Computed values

substitutional Ta on the Ni site at the Σ3 (111)[11̄0] symmetric tilt grain boundary of CsCl-type NiAl, solute coverage of one atom per 0.57 nm²; r2SCAN meta-GGA (remark: not checked against measurements); segregation energy from a substitutional site in bulk NiAl (negative if bound) (most stable site): -0.72 eV
Co substituting for Ni at the coincidence interface of NiAl(110) with O-terminated α-quartz SiO2(0001), substituting on the most open Ni site, one solute atom per 1.74 nm², matched at 15:8 surface cells, rotated by 30°, SiO2 strained by 2.9% and 0.8%; r2SCAN meta-GGA (remark: not checked against measurements; an idealized interface, with no sites tried inside the SiO2; the partner has distorted); segregation energy from a substitutional site in bulk NiAl (negative if bound): 0.22 eV
Ti in place of Ni at the NiAl(110)/Ta(110) (bcc) coincidence interface, one impurity atom per 0.70 nm², near-coincidence match of 2:3 surface cells, in-plane rotation 0°, misfit accommodated by straining the tantalum 0.1% and 0.1%; DFT (PBEsol) (remark: not checked against measurements; an idealized interface, with no sites tried inside the Ta); segregation energy from a substitutional site in bulk NiAl (negative if bound) (most stable site): -0.98 eV
Al-site Ru at the commensurate NiAl(110)/3C-SiC(111) heterointerface, Si-terminated on the SiC side, one solute per 1.16 nm² of interface, lattice-matched at 10:14 surface cells with a 10.9° twist, mismatch strain of 1.4% and -0.6% taken up by SiC; r2SCAN meta-GGA (remark: not checked against measurements; an idealized interface, with no sites tried inside the SiC); segregation energy from a substitutional site in bulk NiAl (negative if bound) (most stable site): -0.82 eV